* bare Ru(0001), reaction HfCp2Cl2 → Hf(C5H5)2Cl* + Cl* (HfCp2Cl2 = dichlorobis(cyclopentadienyl)hafnium) at a full inhibitor layer of acetic acid (bound by AcOH → C2H3O2* + ½ H2; 7.6 per nm²), less one molecule per cell,, 1.57 nm² cell: r²SCAN+rVV10 (remark: an unconfirmed saddle) reacting Hf-Cl distance at the transition state 3.30 Å, reacting Cl-Ru distance at the transition state 3.28 Å
* zincblende GaAs [F4̄3m], Ar interstitial: r²SCAN with HSE06 band edges (remark: a lower state may be missing) only stable charge 0.00 e
* N-decorated O vacancy near the interface of amorphous Al₂O₃ on amorphous In₃GaZn₂O₈, 0.4 Å from interface 1 on the amorphous Al₂O₃ side: r²SCAN (remark: one site in one model; not checked against measurements) binding energy (positive if bound) relative to a free N atom (charge 0 before and after) 5.77 eV
* uncovered TiN(100) compared with amorphous SiO₂ having an OH density of 4.1 nm⁻², initial uptake of tricarbonyl(1,3-cyclohexadiene)ruthenium with no inhibitor, precursor pressure at the surface 10 Pa: transition-state theory on optB88-vdW//r²SCAN+rVV10 (no better than guessing on published processes) (remark: r2SCAN+rVV10 missed its lab check on sticking probabilities; first steps on ideal surfaces, not a film's selectivity; one patch of a glass that a learned potential made; the limits are for a further step that takes 1 s or no time; the slab has a lower form; this approach missed its lab check on selectivity; uptake on SiO2 may be too low; uptake on TiN(100) may be too high) lower limit of log10 of the uptake rate on TiN(100) over that on SiO2 (150 °C) -1.4, lower limit of log10 of the uptake rate on TiN(100) over that on SiO2 (250 °C) -1.1, lower limit of log10 of the uptake rate on TiN(100) over that on SiO2 (350 °C) -1.0, upper limit of log10 of the uptake rate on TiN(100) over that on SiO2 (150 °C) 10.0, upper limit of log10 of the uptake rate on TiN(100) over that on SiO2 (250 °C) 10.5, upper limit of log10 of the uptake rate on TiN(100) over that on SiO2 (350 °C) 8.7
* beta-Si₃N₄ [P6₃/m], H interstitial adjacent to the O interstitial, charge 0, spin 1/2, about C1 symmetry, nucleus: Si with 4 N at 1.73 to 1.74 Å, 2.96 Å from the atom with the most spin: HSE06 (remark: this charge is never the stable one) net spin on the atom (in its Voronoi cell) -0.001 electrons, net d spin on the atom (in its PAW sphere) -0.001 electrons
* gas-phase reaction InH2(OH) → InH + H2O: ωB97M-V//PBE0-D3(BJ) (remark: not checked against measurements) reaction enthalpy at 298 K 43.5 kJ/mol, Gibbs energy of reaction at 298 K and 1 bar 8 kJ/mol, Gibbs energy of reaction at 500 K and 1 bar -16 kJ/mol, Gibbs energy of reaction at 700 K and 1 bar -39 kJ/mol
* HCl* → Cl* + H* on Al-terminated γ-TiAl(110): rev-vdW-DF2 (remark: not checked against measurements) reaction energy (each species adsorbed separately) -1.65 eV
* wurtzite GaN, Ga interstitial, net charge +3 e: r²SCAN Bader charge of Ga (one atom 0.0 Å from the defect's centre) 1.54 e, Bader charge of N (mean over 3 atoms 1.9 Å from the defect's centre) -1.64 e, Bader charge of Ga (mean over 3 atoms 2.4 Å from the defect's centre) 1.57 e, Bader charge of N (mean over 3 atoms 2.5 Å from the defect's centre) -1.60 e, Bader charge of Ga (mean over 3 atoms 2.6 Å from the defect's centre) 1.59 e, Bader charge of N (mean over 3 atoms 3.8 Å from the defect's centre) -1.60 e